Simulation summary

Formula & System & Method & Remark & Product-state bond length of the newly formed Sn–O bond [Å] \\
\hline
hydroxylated rutile SnO$_2$(110) with terminal OH at 4.7 nm⁻² and bridging OH at 4.7 nm⁻² & reaction O-H* + SnMe(NMe2)3 → O-SnMe(NMe2)2* + HNMe2 (first ligand exchange), lateral cell area of 1.29 nm² & r²SCAN+rVV10 & sensitive to the slab's thickness & 2.03 \\